Simulation summary

With HSE06 at r²SCAN's lattice, we obtain for C on the O site neighboring C on the O site (C(O)–C(O)) in ferroelectric orthorhombic HfO2 (defect charge +1, O site with CN = 4, C1 point symmetry) a C–C bond length at the defect of 1.307 Å.
Calculations on As on the Si site neighboring a C self-interstitial (As(Si)–C(i)) in 4H-SiC (polytype 4H, defect charge -1, local symmetry C1) with DFT (r2SCAN) yield a C–C bond length at the defect of 1.454 Å and a total spin moment m_spin of 0 μB.